La2Zn3Al6 (space group P-62m), (10-10) surface, 6.7 Å film by r²SCAN => near-Fermi-level density of states (DOS, window half-width ≈ 0.2 eV) 0.600 states/eV per atom
Sc$_3$SiSe$_2$ (space group Immm, #71), (100) surface plane, 7.6 Å thin film by MS-PBEl => near-Fermi-level density of states (DOS, window half-width ≈ 0.2 eV) 0.471 states/eV per atom
Sn$_3$AuSb (space group P2$_1$/c, #14), (100) surface plane, 9.6 Å thin film by HISS => near-Fermi-level density of states (DOS, window half-width ≈ 0.2 eV) 0.380 states/eV per atom
CaYIr2Ga (space group Imm2), (010) surface, 8.6 Å film by BEEF-vdW (remark: doubtful) => near-Fermi-level density of states (DOS, window half-width ≈ 0.2 eV) 0.568 states/eV per atom